| Crystal | Symmetry | Case | Functional | Result |
|---|---|---|---|---|
| monoclinic SnPt2S6 | C2/m | - | r2SCAN+D3(BJ) | CBM effective mass 0.62 m0 |
| rhombohedral MnFeBr4 | R-3m | substitutional Cl on the Br site (ClBr) (next to 3 Mn), 1/16 substitution | rVV10 | spin polarization P close to the Fermi level -92.88 %; total magnetic moment per cell 36 Bohr magnetons; maximum site-projected spin moment 4.507 Bohr magnetons |
| tetragonal Sc4TiN5 (110) | I4/mmm | 8.8 Å thin film | HSEsol | density of electronic states g(E) within roughly 0.2 eV on either side of the Fermi level 0.112 states/eV per atom |
| NaSnBr3 | - | substitutional S on the Br site (SBr) (next to 3 Na and 3 Sn) in a sheet, 1/12 substitution | HSE06 | calculated largest Eg near the Fermi energy 2.239 eV; calculated HOMO-LUMO energy gap ΔEHL 0.000 eV |
| hexagonal FrLuS2 (11-20) | P6_3/mmc | 4.0 Å thin film | HSE06 | γ_surf 0.29 J/m^2 |
| monoclinic ZrSnGeSiO8 | Pm | - | r²SCAN | formation energy per atom -2.44 eV/atom |
| trigonal SrZn2Sb2O8 | P-3 | - | HSE06 | calculated electronic band gap 3.56 eV |
| tetragonal MgPdGa | I4mm | neutral Mg vacancy (VMg), 27-atom supercell, referenced to the pure elements | GGA-PBEsol | formation enthalpy 1.42 eV |